Simulation summary

We ran DFT-PBEsol on neutral Na$_\text{La}$ (site 1 of 2) in NaLa$_2$TaO$_6$ in R3, no. 146 (calculated in a cell of 30 atoms) and found that its net spin magnetic moment per cell is 2 Bohr magnetons.
When a two-dimensional (2D) nanosheet of SiSb$_2$Te$_4$ in R-3m, no. 166 (thickness 1 layer) is calculated with DFT (LDA), the calculated bandgap energy is 0.60 eV.